DFT results

Crystal  Symmetry  System  Theory  Result
BSiAsN4  R3  -  GGA-PBEsol  softest optical mode frequency at q = 0 (negative if unstable) 105.5 cm⁻¹; direction-averaged optical dielectric constant 4.051; static refractive index n(0) averaged over directions 2.013; birefringence Δn (n_e − n_o) 0.017
cubic NbFe4Pd  F-43m  -  HISS  calculated electronic band gap 0.00 eV
Li2AlIrO4  P2/m  +1% biaxial strain in the (100) plane  DSH  calculated electronic band gap 4.93 eV
rhombohedral Mg2HgZn2O5  R3m  external pressure of 3 GPa  r²SCAN  softest optical mode frequency at q = 0 (negative if unstable) 12.82 cm⁻¹